First-principles data

At the hybrid DFT (HSE06) level, interstitial-type O defect near the interface of a monoclinic HfO2(001) layer on non-crystalline SiO2 (0.3 Å into the monoclinic HfO2 from interface 2, bonded to 2 Si at charge +2, bonded to 2 Si at charge -2) (remark: one site in one model; the defect moves or rebonds away from this site; this method missed its lab check) shows a (0/-2) charge transition level above the VBM of monoclinic HfO2 of 2.47 eV, an ε(0/-2) below the conduction band minimum of monoclinic HfO2 of 3.21 eV, a 0/-2 trap level above the valence band edge of amorphous SiO2 of 3.08 eV and a separation between the amorphous SiO2 conduction-band edge and the 0/-2 trap level, EC − Et of 4.39 eV.